DFT results

Compound	Symmetry	Case	Method	Remark	Result	expt.
MgZrAuZn	F4̄3m, #216	-	r²SCAN	without LO-TO splitting	highest Γ-point phonon frequency 246 cm-1	-
stannite-type Cu₂ZnSiTe₄	-	biaxially strained by +2.4% in the (100) plane	HISS+SOC	-	calculated E_g (direct) 1.237 eV; strain-induced change in total energy 6.963 meV/atom; average in-plane stress (σ_xx + σ_yy)/2 (tensile > 0) 1.704 GPa	unstrained Cu2ZnSiTe4 (tetragonal, I-42m): band gap 1.47 eV